Task: estimate the DFT (PBEsol) result for orthorhombic Ti2Rh4SiGe (Cmmm, orthorhombic) (remark: doubtful: it relaxed to a cell whose proportions differ from the given one's by over 8%).
Answer: polycrystalline longitudinal sound velocity 6.000 km s⁻¹, transverse sound velocity v_t of the polycrystalline aggregate 2.836 km s⁻¹ and Debye temperature from elastic wave velocities 397.7 K

Q: What does DFT (PBEsol) give for monoclinic KRbLaYTeS3 (Pm, monoclinic)?
A: The polycrystalline longitudinal sound velocity is 4.009 km s⁻¹, the transverse sound velocity v_t of the polycrystalline aggregate is 2.290 km s⁻¹ and the Debye temperature from elastic wave velocities is 244.2 K.

Q: What does DFT (PBEsol) give for orthorhombic La2AlSi2 (Immm, orthorhombic)?
A: The polycrystalline longitudinal sound velocity is 5.154 km s⁻¹, the transverse sound velocity v_t of the polycrystalline aggregate is 3.025 km s⁻¹ and the Debye temperature from elastic wave velocities is 352.7 K.

Task: estimate the PET-MAD-S 1.6 (machine-learned potential) result for cubic Zr3InC (Pm-3m, cubic).
Answer: polycrystalline longitudinal sound velocity 5.562 km s⁻¹, transverse sound velocity v_t of the polycrystalline aggregate 3.055 km s⁻¹ and Debye temperature from elastic wave velocities 378.5 K

Q: What does AM05 give for orthorhombic MgCd3Te2S2 (Fmm2, orthorhombic)?
A: The polycrystalline longitudinal sound velocity is 3.697 km s⁻¹, the transverse sound velocity v_t of the polycrystalline aggregate is 1.760 km s⁻¹ and the Debye temperature from elastic wave velocities is 191.1 K.

Q: What does PET-OMAD-S (machine-learned potential) give for cubic Cu3AsSe4 (P-43m, cubic)?
A: The polycrystalline longitudinal sound velocity is 4.057 km s⁻¹, the transverse sound velocity v_t of the polycrystalline aggregate is 1.788 km s⁻¹ and the Debye temperature from elastic wave velocities is 217.9 K.
Experimentally, Cu3AsSe4 (I-42m) has a longitudinal speed of sound of 3.5 km/s (298 K, ultrasound) and a transverse speed of sound of 2.1 km/s (298 K, ultrasound). Experimentally, Cu3AsSe4 (sphalerite, F-43m) has a Debye temperature of 169 K.

Task: estimate the hybrid DFT (HSE06) result for monoclinic Y4AlGaSi4 (C2/m, monoclinic).
Answer: polycrystalline longitudinal sound velocity 6.011 km s⁻¹, transverse sound velocity v_t of the polycrystalline aggregate 3.555 km s⁻¹ and Debye temperature from elastic wave velocities 429.6 K

Q: What does MACE-MPA-0 (machine-learned potential) give for cubic HfFeIrTl (F-43m, cubic)?
A: The polycrystalline longitudinal sound velocity is 3.898 km s⁻¹, the transverse sound velocity v_t of the polycrystalline aggregate is 1.907 km s⁻¹ and the Debye temperature from elastic wave velocities is 248.8 K.

Task: estimate the DFT (PBEsol) result for cubic Ta3Pt (Pm-3n, cubic).
Answer: polycrystalline longitudinal sound velocity 4.593 km s⁻¹, transverse sound velocity v_t of the polycrystalline aggregate 2.401 km s⁻¹ and Debye temperature from elastic wave velocities 311.4 K

Task: estimate the DFT (PBEsol) result for orthorhombic ScTa5 (Cmmm, orthorhombic).
Answer: polycrystalline longitudinal sound velocity 4.019 km s⁻¹, transverse sound velocity v_t of the polycrystalline aggregate 1.901 km s⁻¹ and Debye temperature from elastic wave velocities 242.0 K

Task: estimate the SevenNet-0 (machine-learned potential) result for cubic ErAu5 (F-43m, cubic).
Answer: polycrystalline longitudinal sound velocity 2.900 km s⁻¹, transverse sound velocity v_t of the polycrystalline aggregate 0.999 km s⁻¹ and Debye temperature from elastic wave velocities 124.8 K

Q: What does DFT (PBEsol) give for Ta2Nb3WC4 (Pm)?
A: The polycrystalline longitudinal sound velocity is 6.374 km s⁻¹, the transverse sound velocity v_t of the polycrystalline aggregate is 3.502 km s⁻¹ and the Debye temperature from elastic wave velocities is 502.2 K.